{"compound": "Na3CoPd3O8", "space_group": "C2/m", "method": "r²SCAN+U shifted to the HSE06 gap", "n(0)": 2.53, "optical dielectric constant": 6.42, "n(589 nm)": 3.02, "Δn (long-wavelength limit)": 0.572, "Δn at 589 nm": 1.188, "photon energy at which the direct absorption coefficient reaches 1 μm⁻¹ [eV]": 1.80}
{"compound": "CuNiGe₂O₆", "space_group": "C2/c, #15", "method": "r²SCAN+U shifted to the HSE06 gap", "n(0)": 1.86, "optical dielectric constant": 3.48, "n(589 nm)": 1.90, "Δn (long-wavelength limit)": 0.055, "Δn at 589 nm": 0.059, "constringence": 37}
{"compound": "Ta₄Co₅Sb₅", "space_group": "I-4, #82", "method": "r²SCAN shifted to the HSE06 gap", "n(0)": 4.06, "optical dielectric constant": 16.5, "n(589 nm)": 5.33, "Δn (long-wavelength limit)": 0.014, "Δn at 589 nm": 0.023, "photon energy at which the direct absorption coefficient reaches 1 μm⁻¹ [eV]": 1.95}
{"compound": "K₂ScPuTe₄", "space_group": "P2/m, #10", "method": "r²SCAN+rVV10 shifted to the HSE06 gap", "n(0)": 2.55, "optical dielectric constant": 6.48, "n(589 nm)": 2.85, "Δn (long-wavelength limit)": 0.283, "Δn at 589 nm": 0.515, "photon energy at which the direct absorption coefficient reaches 1 μm⁻¹ [eV]": 1.92}